Crystal & Space group & Theory & Result \\
\hline
Zn$_4$NbTa & F-43m & r2SCAN & interband ε$_2$ at 3 eV 16; interband ε$_2$ at 5 eV 7.4 \\
Zn$_2$Th & P6/mmm & r2SCAN & interband ε$_2$ at 0.5 eV 36; interband ε$_2$ at 0.75 eV 32; interband ε$_2$ at 1 eV 32; interband ε$_2$ at 1.25 eV 28; interband ε$_2$ at 1.5 eV 36; interband ε$_2$ at 2 eV 30 \\
PuOs2 & P63/mmc & r2SCAN & interband ε$_2$ at 3 eV 21; interband ε$_2$ at 5 eV 11 \\
Pd$_{12}$MgSc$_3$ & P4/mmm & r2SCAN & interband ε$_2$ at 3 eV 12; interband ε$_2$ at 5 eV 6.8 \\
Hf5TaC4 & C2/m & r2SCAN & interband ε$_2$ at 3 eV 9.8; interband ε$_2$ at 5 eV 8.1 \\
Fe$_4$TiHf & F-43m & r2SCAN & interband ε$_2$ at 3 eV 17; interband ε$_2$ at 5 eV 10 \\
InRuNiZr & F-43m & r2SCAN & interband ε$_2$ at 0.5 eV 47; interband ε$_2$ at 0.75 eV 37; interband ε$_2$ at 1 eV 17; interband ε$_2$ at 1.25 eV 25; interband ε$_2$ at 1.5 eV 21; interband ε$_2$ at 2 eV 19 \\
Y$_4$AsPTe$_2$ & P2/m & r2SCAN+rVV10 & interband ε$_2$ at 3 eV 6.9; interband ε$_2$ at 5 eV 10 \\
La$_4$PTe$_3$ & Cmmm & r2SCAN+rVV10 & interband ε$_2$ at 0.5 eV 44; interband ε$_2$ at 0.75 eV 25; interband ε$_2$ at 1 eV 12; interband ε$_2$ at 1.25 eV 5.2; interband ε$_2$ at 1.5 eV 2.9; interband ε$_2$ at 2 eV 2.1 \\
TaYB$_4$ & P6/mmm & r2SCAN & interband ε$_2$ at 3 eV 15; interband ε$_2$ at 5 eV 9.9 \\
Al$_3$Ni$_4$Si & P4/mmm & r2SCAN & interband ε$_2$ at 3 eV 12; interband ε$_2$ at 5 eV 8.9 \\
Li2Ca7TlN2 & Cmmm & r2SCAN & interband ε$_2$ at 3 eV 4.4; interband ε$_2$ at 5 eV 3.4 \\
Sr2Pd4Ge3Bi & P-4m2 & r2SCAN & interband ε$_2$ at 3 eV 5.0; interband ε$_2$ at 5 eV 7.0 \\
Ir$_2$MoTa & I4/mmm & r2SCAN & interband ε$_2$ at 3 eV 24; interband ε$_2$ at 5 eV 14 \\
ZnPd$_4$Y$_2$Si$_3$ & P-4m2 & r2SCAN & interband ε$_2$ at 0.5 eV 89; interband ε$_2$ at 0.75 eV 48; interband ε$_2$ at 1 eV 26; interband ε$_2$ at 1.25 eV 19; interband ε$_2$ at 1.5 eV 15; interband ε$_2$ at 2 eV 9.3 \\
Ta$_2$ZrB$_4$ & Immm & r2SCAN & interband ε$_2$ at 3 eV 15; interband ε$_2$ at 5 eV 11 \\